Q: What does r²SCAN give for an O atom (bonded to 1 In, 1 Ga and 2 Zn; 2.84 Å from the defect) at an O vacancy holding one H (charge -1; as H on metal; the missing O was bonded to 2 In and 2 Zn; nearest metals In at 1.4 Å, In at 2.3 Å, Zn at 2.4 Å, Zn at 3.1 Å and Zn at 3.1 Å) in amorphous In-Ga-Zn oxide (In:Ga:Zn = 2:1:3) (remark: such values missed their lab check; a learned potential made the glass; it may ionize in a larger cell; metals trap two of the electrons, and in HSE06 such forms are almost never as stable as charge +1; the sign means little, as η is near 1)?
A: The C_Q (e²qQ/h) of ¹⁷O is -2.33 MHz and the electric field gradient asymmetry parameter is 0.92.

Task: estimate the LAK on r2SCAN geometries result for an O atom (bonded to 2 In and 2 Zn; 2.72 Å from the defect) at an O vacancy (charge 0; the missing O was bonded to 1 In, 1 Ga and 1 Zn; nearest metals In at 1.3 Å, Ga at 1.7 Å, Zn at 3.2 Å, In at 3.4 Å and Zn at 3.5 Å) in amorphous In-Ga-Zn oxide (In:Ga:Zn = 1:2:1) (remark: such values missed their lab check; a learned potential made the glass; includes a lasting rearrangement of the glass; the sign means little, as η is near 1).
Answer: C_Q (e²qQ/h) of ¹⁷O 3.34 MHz

Task: estimate the r²SCAN result for an O atom (bonded to 2 In, 1 Ga and 1 Zn; 2.84 Å from the defect) at an O vacancy (charge 0; the missing O was bonded to 1 In, 1 Ga and 1 Zn; nearest metals In at 1.8 Å, Ga at 2.5 Å, Zn at 2.6 Å, Zn at 2.7 Å and In at 3.3 Å) in amorphous In-Ga-Zn oxide (In:Ga:Zn = 3:2:1) (remark: such values missed their lab check; a learned potential made the glass; it may ionize in a larger cell).
Answer: C_Q (e²qQ/h) of ¹⁷O -3.92 MHz and electric field gradient asymmetry parameter 0.38

Task: estimate the HSE06 on r2SCAN geometries result for an O atom (bonded to 2 Ga and 1 Zn; 3.74 Å from the defect) at an O vacancy (charge +2; the missing O was bonded to 2 Ga and 1 Zn; nearest metals Zn at 2.2 Å, In at 2.5 Å, Ga at 2.7 Å, Ga at 3.0 Å and Zn at 3.2 Å) in In-Ga-Zn oxide (amorphous, 2:3:1 metal atomic ratio) (remark: such values missed their lab check; a learned potential made the glass).
Answer: C_Q (e²qQ/h) of ¹⁷O 5.70 MHz

Task: estimate the LAK on r2SCAN geometries result for an O atom (bonded to 2 In and 1 Zn; 3.10 Å from the defect) at two interstitial H from a split H2 (charge 0; as one H on metal and a hydroxyl; the metals nearest to either H are Zn at 1.8 Å, In at 2.0 Å, Zn at 2.5 Å, In at 2.6 Å and In at 2.6 Å) in amorphous In-Zn oxide (In:Zn = 2:1) (remark: such values missed their lab check; a learned potential made the glass).
Answer: C_Q (e²qQ/h) of ¹⁷O 4.71 MHz

Task: estimate the HSE06 on r2SCAN geometries result for an O atom (bonded to 1 In, 2 Ga and 1 Zn at 1.89 to 2.20 Å) in amorphous In-Ga-Zn oxide (In:Ga:Zn = 1:4:1) (defect-free, quenched sample 3) (remark: such values missed their lab check; a learned potential made the glass).
Answer: C_Q (e²qQ/h) of ¹⁷O 2.25 MHz

Q: What does r²SCAN give for an O atom (bonded to 1 Ga and 2 Zn; 2.81 Å from the defect) at interstitial H (charge -1; as a hydroxyl; nearest metals Zn at 2.4 Å, Zn at 2.4 Å, Zn at 2.7 Å, Zn at 2.9 Å and Ga at 3.3 Å) in a-GaZnO (Ga:Zn = 1:2) (remark: such values missed their lab check; a learned potential made the glass; metals trap two of the electrons, and in HSE06 such forms are almost never as stable as charge +1; includes a lasting rearrangement of the glass)?
A: The C_Q (e²qQ/h) of ¹⁷O is 3.86 MHz and the electric field gradient asymmetry parameter is 0.43.

Task: estimate the r²SCAN result for an O atom (bonded to 2 In and 1 Ga at 1.88 to 2.14 Å) in a-InGaO (In:Ga = 3:1) (defect-free, quenched sample 6) (remark: such values missed their lab check; a learned potential made the glass).
Answer: C_Q (e²qQ/h) of ¹⁷O 4.62 MHz and electric field gradient asymmetry parameter 0.78

Task: estimate the HSE06 on r2SCAN geometries result for an O atom (bonded to 1 In, 1 Ga and 1 Zn; 3.53 Å from the defect) at an O vacancy holding one H (charge -1; as H on metal; the missing O was bonded to 1 In, 2 Ga and 1 Zn; nearest metals Ga at 1.5 Å, Zn at 1.7 Å, In at 2.4 Å, Ga at 2.5 Å and Ga at 2.9 Å) in a-InGaZnO4 (remark: such values missed their lab check; a learned potential made the glass; it may ionize in a larger cell; metals trap two of the electrons, and in HSE06 such forms are almost never as stable as charge +1).
Answer: C_Q (e²qQ/h) of ¹⁷O 5.78 MHz

Task: estimate the r²SCAN result for an O atom (bonded to 3 Ga; 2.88 Å from the defect) at an O vacancy (charge 0; the missing O was bonded to 3 Ga; nearest metals Ga at 1.7 Å, Ga at 1.7 Å, Ga at 2.1 Å, Ga at 3.1 Å and Ga at 3.2 Å) in amorphous Ga2O3 (remark: such values missed their lab check; a learned potential made the glass; the sign means little, as η is near 1).
Answer: C_Q (e²qQ/h) of ¹⁷O 3.77 MHz and electric field gradient asymmetry parameter 0.95

Task: estimate the LAK on r2SCAN geometries result for an O atom (neighbours Zn at 1.90 Å (which has 3 O), Zn at 1.97 Å (4 O), Zn at 2.04 Å (5 O), In at 2.48 Å (5 O); 2.96 Å from the defect) at interstitial H (charge -1; as H on metal; nearest metals Zn at 1.7 Å, In at 1.9 Å, Zn at 2.2 Å, Zn at 3.3 Å and Zn at 3.3 Å) in In-Ga-Zn oxide (amorphous, 5:1:6 metal atomic ratio) (remark: such values missed their lab check; a learned potential made the glass; usually not the lowest form at this charge).
Answer: C_Q (e²qQ/h) of ¹⁷O -1.71 MHz and electric field gradient asymmetry parameter 0.53

Task: estimate the r²SCAN result for an O atom (bonded to 1 In, 1 Ga and 2 Zn; 3.18 Å from the defect) at an O vacancy holding one H (charge -1; as H on metal; the missing O was bonded to 1 In, 1 Ga and 2 Zn; nearest metals Ga at 1.7 Å, Zn at 1.9 Å, Zn at 1.9 Å, In at 2.6 Å and Ga at 3.2 Å) in amorphous In-Ga-Zn oxide (In:Ga:Zn = 4:2:3) (remark: such values missed their lab check; a learned potential made the glass; metals trap two of the electrons, and in HSE06 such forms are almost never as stable as charge +1).
Answer: C_Q (e²qQ/h) of ¹⁷O 3.36 MHz and electric field gradient asymmetry parameter 0.57

Q: What does LAK on r2SCAN geometries give for an O atom (bonded to 1 In and 3 Zn; 3.59 Å from the defect) at an O vacancy (charge +2; the missing O was bonded to 1 In, 1 Ga and 1 Zn; nearest metals Zn at 2.7 Å, Zn at 2.7 Å, Ga at 2.8 Å, In at 3.1 Å and Ga at 3.6 Å) in In-Ga-Zn oxide (amorphous, 2:1:2 metal atomic ratio) (remark: such values missed their lab check; a learned potential made the glass; includes a lasting rearrangement of the glass)?
A: The C_Q (e²qQ/h) of ¹⁷O is -1.90 MHz.

Q: What does r²SCAN give for an O atom (neighbours Ga at 1.85 Å (which has 4 O), Zn at 1.97 Å (4 O), Zn at 2.01 Å (4 O), Zn at 2.03 Å (3 O); 3.35 Å from the defect) at an O vacancy (charge 0; the missing O was bonded to 4 Zn; nearest metals Zn at 1.5 Å, Zn at 1.7 Å, Zn at 2.4 Å, Zn at 2.9 Å and Zn at 3.0 Å) in a-GaZnO (Ga:Zn = 1:5) (remark: such values missed their lab check; a learned potential made the glass; includes a lasting rearrangement of the glass)?
A: The C_Q (e²qQ/h) of ¹⁷O is -1.63 MHz and the electric field gradient asymmetry parameter is 0.78.

Q: What does HSE06 on r2SCAN geometries give for an O atom (bonded to 4 Zn; 2.95 Å from the defect) at an O vacancy holding one H (charge -1; as H on metal; the missing O was bonded to 2 In and 2 Zn; nearest metals Zn at 1.9 Å, In at 1.9 Å, Zn at 2.1 Å, In at 2.4 Å and Zn at 2.7 Å) in a-InZnO (In:Zn = 1:3) (remark: such values missed their lab check; a learned potential made the glass; it may ionize in a larger cell; metals trap two of the electrons, and in HSE06 such forms are almost never as stable as charge +1)?
A: The C_Q (e²qQ/h) of ¹⁷O is 2.76 MHz.

Task: estimate the HSE06 on r2SCAN geometries result for an O atom (bonded to 2 In and 1 Ga; 3.37 Å from the defect) at an O vacancy (charge 0; the missing O was bonded to 2 In and 2 Zn; nearest metals Zn at 1.6 Å, Zn at 1.8 Å, In at 1.8 Å, In at 2.5 Å and Zn at 3.7 Å) in In-Ga-Zn oxide (amorphous, 3:1:1 metal atomic ratio) (remark: such values missed their lab check; a learned potential made the glass).
Answer: C_Q (e²qQ/h) of ¹⁷O 4.15 MHz